Simulation summary

ordered VSe1.25S0.75 (Cm) | rev-vdW-DF2 (remark: doubtful: it includes the strain energy of another functional's geometry) | energy of mixing from VSe2 and VS2 in the R-3m structure 2.719 meV/atom
Sn3Ge2Si3 (P3m1) | AM05 | volume 26.0 Å³ per atom
ordered Zr0.75Hf0.25Al2 (P3m1) | MACE-MPA-0 (machine-learned potential) | lowest optical phonon at the zone centre (negative if imaginary) 90.96 cm⁻¹
Zn2NiRh (P4/mmm) | PBEsol | resistivity times mean free path, ρλ (mean over directions) 13.20 10⁻¹⁶ Ω m² | resistivity times mean free path, ρλ (in the basal plane) 12.64 10⁻¹⁶ Ω m² | resistivity times mean free path, ρλ (along c) 14.47 10⁻¹⁶ Ω m² | Poisson's ratio (Hill average) 0.316 | longitudinal speed of sound in a polycrystal 5.454 km/s | transverse speed of sound in a polycrystal 2.827 km/s